- Sr2Bi4Ti5O18 (Aea2, #41), wavelength: 1064: crystal optics for second-harmonic generation (r²SCAN+rVV10's bands, shifted to HSE06's gap) birefringence at 1064 nm 0.066, shortest phase-matched harmonic 601 nm
- wurtzite ZnS (P63mc), wavelength: 1064: crystal optics for second-harmonic generation (r²SCAN's bands, shifted to HSE06's gap) birefringence at 1064 nm 0.021; vs measured: ZnS (wurtzite, P63mc): size of the birefringence = 0.004 (single crystal, at 1400 nm)